When the Fe–Zn complex (Fe_{i}–Zn_{Si}) in diamond cubic Si (in its lowest form at each charge) is calculated with HSE06, the CTL (0/-1) referenced to the valence band edge, cell volume changed hydrostatically by -1.5% is 0.757 eV, the CTL (0/-1) referenced to the valence band edge, cell volume changed hydrostatically by +1.5% is 0.795 eV, the ε(0/-1) − E_VBM at -2% (001) biaxial strain, lowest-energy orientation is 0.651 eV, the ε(0/-1) − E_VBM at +2% (001) biaxial strain, lowest-energy orientation is 0.642 eV, the ε(0/-1) − E_VBM for the lowest-energy orientation under [110] uniaxial stress at -1% strain is 0.706 eV and the ε(0/-1) − E_VBM for the lowest-energy orientation under [110] uniaxial stress at +1% strain is 0.755 eV.
We ran HSE06 on the vacancy–Mg complex (V_{C}–Mg_{Si}) in 4H-SiC [P63mc, hexagonal] (in its lowest form at each charge) (remark: not checked against measurements) and found that its CTL (0/-1) referenced to the valence band edge, cell volume changed hydrostatically by -1.5% is 2.249 eV, its CTL (0/-1) referenced to the valence band edge, cell volume changed hydrostatically by +1.5% is 2.242 eV, its thermodynamic transition level ε(0/-1) relative to the valence band maximum under -2% biaxial strain in the (001) plane is 1.967 eV, its thermodynamic transition level ε(0/-1) relative to the valence band maximum under +2% biaxial strain in the (001) plane is 2.330 eV, its ε(0/-1) − E_VBM for the lowest-energy orientation under [100] uniaxial stress at -1% strain is 2.109 eV and its ε(0/-1) − E_VBM for the lowest-energy orientation under [100] uniaxial stress at +1% strain is 2.246 eV.